{"formula": "orthorhombic NO2ScZn2", "sg": "Cmc2_1, No. 36", "case": "at the lattice parameters of Zn2GaNO2", "xc": "HSE", "mean distance to the nearest neighbour [Å]": 1.940, "mean distance from the Sc site to its 4 nearest neighbours [Å]": 2.007}
{"formula": "trigonal Hg6SeTe5", "sg": "P3m1, No. 156", "case": "at the lattice parameters of Cd6SeTe5", "xc": "r²SCAN", "mean distance to the nearest neighbour [Å]": 2.794, "mean distance from the Hg site to its 4 nearest neighbours [Å]": 2.811}
{"formula": "tetragonal Ba2GeO4", "sg": "I4/mmm, No. 139", "case": "at the lattice parameters of Ba2SnO4", "xc": "HSE", "mean distance to the nearest neighbour [Å]": 2.171, "mean distance from the Ge site to its 6 nearest neighbours [Å]": 1.999}
{"formula": "Hf3CO2", "sg": "Immm", "case": "+2% biaxial strain in the (001) plane, other dimensions held", "xc": "r²SCAN", "mean distance to the nearest neighbour [Å]": 2.259, "shortest distance from O to its first shell of neighbours [Å]": 2.316, "longest distance from O to its first shell of neighbours [Å]": 2.427}
{"formula": "orthorhombic CCuLa2", "sg": "Immm, No. 71", "case": "at the lattice parameters of La2RuC", "xc": "GGA-PBEsol", "mean distance to the nearest neighbour [Å]": 2.242, "mean distance from the Cu site to its 2 nearest neighbours [Å]": 1.944}
{"formula": "monoclinic HgPS2Se", "sg": "C2/m, No. 12", "case": "at the lattice parameters of ZnPSeS2", "xc": "HSE06+D3", "mean distance to the nearest neighbour [Å]": 2.163, "mean distance from the Hg site to its 6 nearest neighbours [Å]": 2.733}
{"formula": "trigonal Al2B2La", "sg": "P-3m1, No. 164", "case": "at the lattice parameters of LaAl2C2", "xc": "r²SCAN", "mean distance to the nearest neighbour [Å]": 2.236, "mean distance from the B site to its 4 nearest neighbours [Å]": 2.137}
{"formula": "orthorhombic IrPSe", "sg": "Pmn2_1, No. 31", "case": "at the lattice parameters of IrPTe", "xc": "r²SCAN", "mean distance to the nearest neighbour [Å]": 2.443, "mean distance from the Se site to its 4 nearest neighbours [Å]": 2.585}
{"formula": "alpha-GeTe", "case": "strained +1.8% in shear between [11-20] and [1-100]", "xc": "r²SCAN", "mean distance to the nearest neighbour [Å]": 2.805, "shortest distance from Te to its first shell of neighbours [Å]": 2.805, "longest distance from Te to its first shell of neighbours [Å]": 3.324}
{"formula": "MgSn2S2Se", "sg": "Immm", "case": "on the lattice of MgPb2S2Se", "xc": "r²SCAN", "mean distance to the nearest neighbour [Å]": 2.818, "mean distance from the Sn site to its 6 nearest neighbours [Å]": 2.981}
{"formula": "monoclinic C2H3CuClN", "sg": "P2_1/m, No. 11", "case": "at the lattice parameters of C2H3AuClN", "xc": "r²SCAN+D3(BJ)", "mean distance to the nearest neighbour [Å]": 1.323, "mean distance from the Cu site to its first shell of neighbours [Å]": 1.797}
{"formula": "CsCl-type RuTi", "case": "-4.5% uniaxial deformation along [111], cell otherwise fixed", "xc": "r²SCAN", "mean distance to the nearest neighbour [Å]": 2.536, "shortest distance from Ti to its first shell of neighbours [Å]": 2.536, "longest distance from Ti to its first shell of neighbours [Å]": 2.643}
{"formula": "α-ThSi2-type Ge2La", "sg": "I4_1/amd, No. 141", "case": "+1.5% uniaxial deformation along [001], cell otherwise fixed", "xc": "r²SCAN", "mean distance to the nearest neighbour [Å]": 2.805, "shortest distance from Ge to its first shell of neighbours [Å]": 2.554, "longest distance from Ge to its first shell of neighbours [Å]": 2.589}
{"formula": "cubic O8SiSn6", "sg": "F-43m, No. 216", "case": "strained +3.38% in shear between [110] and [001]", "xc": "r²SCAN", "mean distance to the nearest neighbour [Å]": 1.934, "shortest distance from O to its first shell of neighbours [Å]": 1.631, "longest distance from O to its first shell of neighbours [Å]": 2.105}
{"formula": "Nb4ZnGeC2", "sg": "P-6m2", "case": "on the lattice of Nb4AlGeC2", "xc": "r²SCAN", "mean distance to the nearest neighbour [Å]": 2.336, "mean distance from the Zn site to its 12 nearest neighbours [Å]": 3.024}
{"formula": "orthorhombic CLa3Sn", "sg": "Imm2, No. 44", "case": "at the lattice parameters of La3SnO", "xc": "GGA-PBEsol", "mean distance to the nearest neighbour [Å]": 2.585, "mean distance from the C site to its 5 nearest neighbours [Å]": 2.467}
{"formula": "tetragonal CuGa2LiSe4", "sg": "I-42m, No. 121", "case": "at the lattice parameters of LiCuAl2Se4", "xc": "HSE", "mean distance to the nearest neighbour [Å]": 2.434, "mean distance from the Ga site to its 4 nearest neighbours [Å]": 2.428}
{"formula": "monoclinic Al3AsPSb", "sg": "Cm, No. 8", "case": "strained +2.25% in shear between [010] and [001]", "xc": "HSE", "mean distance to the nearest neighbour [Å]": 2.442, "shortest distance from Al to its first shell of neighbours [Å]": 2.364, "longest distance from Al to its first shell of neighbours [Å]": 2.637}
{"formula": "tetragonal Ag2SrY", "sg": "P4/mmm, No. 123", "case": "at the lattice parameters of SrCaAg2", "xc": "r²SCAN", "mean distance to the nearest neighbour [Å]": 3.188, "mean distance from the Y site to its 8 nearest neighbours [Å]": 3.112}
{"formula": "monoclinic C4N4PbS4Sr", "sg": "C2, No. 5", "case": "at the lattice parameters of BaPbC4N4S4", "xc": "HSE", "mean distance to the nearest neighbour [Å]": 1.518, "mean distance from the Sr site to its 4 nearest neighbours [Å]": 2.686}
{"formula": "tetragonal Au2In2Lu", "sg": "I4/mmm, No. 139", "case": "at the lattice parameters of LaAu2In2", "xc": "r²SCAN", "mean distance to the nearest neighbour [Å]": 2.870, "mean distance from the Lu site to its 16 nearest neighbours [Å]": 3.593}
{"formula": "Hf5Mo", "sg": "Cmmm", "case": "on the lattice of Ta5Mo", "xc": "r²SCAN", "mean distance to the nearest neighbour [Å]": 2.738, "mean distance from the Hf site to its 14 nearest neighbours [Å]": 3.043}
{"formula": "cubic InNbO4", "sg": "F-43m, No. 216", "case": "at the lattice parameters of YNbO4", "xc": "r²SCAN", "mean distance to the nearest neighbour [Å]": 1.908, "mean distance from the In site to its 4 nearest neighbours [Å]": 2.102}
{"formula": "hexagonal TeZn", "sg": "P6_422, No. 181", "case": "biaxially strained by +2.4% in the (11-20) plane, cell otherwise fixed", "xc": "HSE", "mean distance to the nearest neighbour [Å]": 2.736, "shortest distance from Te to its first shell of neighbours [Å]": 2.731, "longest distance from Te to its first shell of neighbours [Å]": 2.750}
{"formula": "monoclinic AlGaS8W2", "sg": "Cm, No. 8", "case": "strained +4.5% in shear between [010] and [100]", "xc": "r²SCAN", "mean distance to the nearest neighbour [Å]": 2.316, "shortest distance from Ga to its first shell of neighbours [Å]": 2.313, "longest distance from Ga to its first shell of neighbours [Å]": 2.500}
{"formula": "In2Al4N5P", "sg": "P3m1", "case": "on the lattice of Ga2Al4N5P", "xc": "r²SCAN", "mean distance to the nearest neighbour [Å]": 1.891, "mean distance from the In site to its first shell of neighbours [Å]": 2.053}
{"formula": "CsO3", "sg": "P21", "case": "on the lattice of RbO3", "xc": "r²SCAN", "mean distance to the nearest neighbour [Å]": 1.734, "mean distance from the Cs site to its 10 nearest neighbours [Å]": 3.056}
{"formula": "tetragonal CaH6Mg2", "sg": "P4/mmm, No. 123", "case": "at the lattice parameters of SrMg2H6", "xc": "HSE", "mean distance to the nearest neighbour [Å]": 2.005, "mean distance from the Ca site to its 12 nearest neighbours [Å]": 2.547}
{"formula": "monoclinic Hf2In2O7", "sg": "C2/m, No. 12", "case": "at the lattice parameters of Sc2Hf2O7", "xc": "HSE", "mean distance to the nearest neighbour [Å]": 1.965, "mean distance from the In site to its 6 nearest neighbours [Å]": 2.184}
{"formula": "tetragonal AgNi3Ru2", "sg": "P4/mmm, No. 123", "case": "at the lattice parameters of Fe2Ni3Ag", "xc": "GGA-PBEsol", "mean distance to the nearest neighbour [Å]": 2.497, "mean distance from the Ru site to its 12 nearest neighbours [Å]": 2.521}
{"formula": "Lu4S", "sg": "R-3m", "case": "on the lattice of Sc4S", "xc": "r²SCAN", "mean distance to the nearest neighbour [Å]": 2.859, "mean distance from the Lu site to its first shell of neighbours [Å]": 3.200}
{"formula": "cubic RuW3", "sg": "Fm-3m, No. 225", "case": "at the lattice parameters of Nb3Ru", "xc": "r²SCAN", "mean distance to the nearest neighbour [Å]": 2.784, "mean distance from the W site to its 8 nearest neighbours [Å]": 2.784}